Simulation summary

1. α-cristobalite SiO2(101) with 4.9 single silanols per nm², band of the symmetric C-H stretch of CH2 bonded to C and N (mixed with the symmetric C-H stretch of CH3 bonded to C; one mode per cell) at the reacting site after the step O-H* + SiMe3(NEt2) → O-SiMe2(NEt2)* + CH4, 1.6 nm² cell: rev-vdW-DF2 (remark: not checked against measurements; the product may have lower forms) surface-normal component of the infrared intensity per cell 0.8 km/mol
2. silicon (001) (clean, 2x1 reconstruction), band of the antisymmetric deformation of GeH3 bonded to Ge (2 modes per cell) at the reacting site after the step GeH4(g) → GeH3* + H* (at neighbouring atoms of two dimers in one row (bare Si and bare Ge)), simulation cell of 2.4 nm²: r2SCAN+rVV10 (remark: not checked against measurements; the product may have lower forms) surface-normal component of the infrared intensity per cell 0.9 km/mol
3. OH-terminated amorphous InGaZnO$_4$ (6.9 OH nm⁻²), band of the umbrella of CH3 bonded to C (mixed with the wag of CH2 bonded to C and N; 2 modes per cell) at the reacting site before the step O-H* + O-SiH2(NEt2)* → (O)2SiH2* + HNEt2 (earlier: SiH2(NEt2)2 binds at O-H and loses NEt2 as HNEt2), simulation cell of 1.2 nm²: PBEsol (remark: not checked against measurements; one small patch, and a learned potential made the glass) surface-normal component of the infrared intensity per cell 1.3 km/mol
4. bare Mo(110), band of the rock of CH3 bonded to N (2 modes per cell) at the reacting site after the step NMe2* → NMe* + CH3* (earlier: NMe2 is adsorbed alone), 1.1 nm² cell: r2SCAN+rVV10 (remark: not checked against measurements; the product may have lower forms) surface-normal component of the infrared intensity per cell 0.0 km/mol
5. pristine Rh(111), band of the N-N stretch of NH2 bonded to N and Rh (mixed with the wag of NH2 bonded to N and Rh; one mode per cell) at the reacting site after the step N2H4 → NHNH2* + H* (N2H4 dissociates at a bond to H), simulation cell of 1.0 nm²: r2SCAN+rVV10 (remark: not checked against measurements; the product may have lower forms) surface-normal component of the infrared intensity per cell 2.9 km/mol
6. (0001)-oriented β-Si$_3$N$_4$ with 6.0 NH$_2$ and 6.0 NH surface species per nm², band of the Si-N stretch of NH2 bonded to Hf and Si (4 modes per cell) at the reacting site after the step N-HfCl3* + N2H4 → N-HfCl2(NHNH2)* + HCl (earlier: HfCl4 binds at N-H and loses Cl as HCl), simulation cell of 1.5 nm²: rev-vdW-DF2 (remark: not checked against measurements; the product may have lower forms) surface-normal component of the infrared intensity per cell 99 km/mol